{"formula": "As2 Cd3 I2 Mn1", "sg": "P3m1", "case": "under uniaxial strain of +2% in the [1-100] direction, other dimensions fixed", "xc": "MACE-MPA-0 (machine-learned potential)", "strain-induced change in total energy [meV/atom]": 1.302, "axial stress under uniaxial loading (tensile positive) [GPa]": 0.747}
{"formula": "defect chalcopyrite HgGa2S4", "sg": "I-4", "case": "+0.5% biaxial strain parallel to (001)", "xc": "PBE", "calculated Eg^dir [eV]": 1.767, "experiment": "unstrained HgGa2S4 (thiogallate, I-4): smallest direct gap 2.84 eV (300 K, optical)"}
{"formula": "A15 Ta3Ge", "xc": "PBEsol", "N(E) within ~0.2 eV of EF [states/eV per atom]": 1.083}
{"formula": "Co1 Ni2 Pd1", "sg": "P2/m", "xc": "LDA", "magnetic moment per atom [μ_B/atom]": 0.84}
{"formula": "Li2F", "sg": "P-3m1", "case": "+1.6% uniaxial strain along [11-20]", "xc": "PBEsol", "unit-cell edge length a [Å]": 2.854, "c-axis length [Å]": 5.019, "crystallographic density Dx [g/cc]": 1.526, "average nearest-neighbor distance [Å]": 2.004, "minimum first-shell coordination distance d_min of Li [Å]": 2.004, "maximum first-shell bond length around lithium [Å]": 2.033}
{"formula": "C3 Si2", "sg": "R3m", "xc": "PBEsol", "remark": "without LO-TO splitting", "highest Γ-point phonon frequency [cm⁻¹]": 1107}
{"formula": "Ba3 Ga1 O7 P1", "sg": "P6_3mc", "xc": "MACE-MPA-0 (machine-learned potential)", "E_form [eV/atom]": -2.71}
{"formula": "GaIn3PSb2As", "sg": "Pm", "xc": "r2SCAN", "crystallographic density Dx [g/cc]": 5.398, "average nearest-neighbor distance [Å]": 2.568, "unit-cell edge length a [Å]": 7.136, "b-axis lattice constant [Å]": 4.357, "c-axis length [Å]": 7.554, "angle β between the conventional lattice vectors a and c [deg]": 90.19}
{"formula": "Ge1 S4 Sn1", "case": "isolated sheet, -1% in-plane uniaxial strain perpendicular to the shortest lattice vector", "xc": "PBE", "unit-cell edge length a [Å]": 3.579, "b-axis lattice constant [Å]": 6.136, "average nearest-neighbor distance [Å]": 2.466, "vertical distance between the top and bottom atoms [Å]": 2.916, "minimum first-shell coordination distance d_min of S [Å]": 2.431, "maximum first-shell bond length around sulfur [Å]": 2.567}
{"formula": "In2 Se1 Te1", "case": "isolated sheet, +0.75% in-plane biaxial strain", "xc": "HSEsol", "calculated Eg^dir [eV]": 1.842}
{"formula": "Al4 As1 P3", "sg": "Amm2", "case": "+2% biaxial strain parallel to (001)", "xc": "PBE", "electron effective mass m* [m0]": 0.35}
{"formula": "F1 I2 Li1 V1", "sg": "P2/m", "xc": "HSE06", "calculated band gap [eV]": 2.87}
{"formula": "Lu2PCl2Br", "sg": "P2/m", "case": "on the lattice of Sc2PCl2Br", "xc": "PBE+D3(BJ)", "average nearest-neighbor distance [Å]": 2.551, "average distance from the Lu site to its first coordination shell [Å]": 2.589}
{"formula": "BaMg2PAs", "sg": "P4mm", "xc": "PBE", "volume [Å³ per atom]": 29.4}
{"formula": "H2 Li2 O1 Se1", "sg": "Pm", "xc": "r²SCAN+rVV10", "calculated band gap [eV]": 2.40}
{"formula": "zinc-blende CuCl", "sg": "F-43m", "xc": "GW (G0W0 from PBE)", "calculated Eg^dir [eV]": 1.185, "experiment": "band gap 3.4 eV (sphalerite, 4.2 K, direct)"}